Calculated properties

Task: estimate the PBEsol result for Hf2ZrVN4 (Pmmm) (remark: without LO-TO splitting).
Answer: top zone-centre optical mode 587 cm⁻¹

Task: estimate the HSE06 result for BaMoS3 (Pm-3m) (remark: without LO-TO splitting).
Answer: top zone-centre optical mode 334 cm⁻¹

Q: What does PBEsol give for FrRb2Ag3Sb2 (R-3m) (remark: without LO-TO splitting)?
A: The top zone-centre optical mode is 202 cm⁻¹.

Task: estimate the r2SCAN result for ZrVCu2Si4 (P4mm) (remark: without LO-TO splitting).
Answer: top zone-centre optical mode 379 cm⁻¹